First-principles data

Formula  System  Functional  Remark  Log10 of the uptake rate on Cu(111) over that on SiO2 (150 °C)  Log10 of the uptake rate on Cu(111) over that on SiO2 (250 °C)
pair of bare Cu(111) and, as its reference, amorphous SiO2 with 4.1 OH/nm²  initial uptake of Mo(CO)6 with no inhibitor, precursor gas at 10 Pa  transition-state theory on r2SCAN+rVV10 (no better than guessing on published processes)  this method missed its lab check on sticking probabilities; first steps on ideal surfaces, not a film's selectivity; one patch of a glass that a learned potential made; the slab has a lower form; this approach missed its lab check on selectivity; uptake on Cu(111) may be too high  9.9  8.0